Computed values

Within HISS, a-InGaZnO4 with interstitial O (at a site where it rests at charge 0 as a peroxide ion, with O bonded to Ga at 1.95 Å, In at 2.29 Å, and O bonded to Ga at 1.90 Å, Zn at 1.97 Å) (remark: a learned potential made the glass; not checked against measurements, and a related check on crystals missed; a single hole may be bound too weakly; one site in one model) is found to have an E_CBM - E(-1/0) of 0.70 eV, an E_CBM - E(-2/-1) of 1.99 eV, an E(-1/0) - E_VBM of 2.73 eV and an E(-2/-1) - E_VBM of 1.44 eV.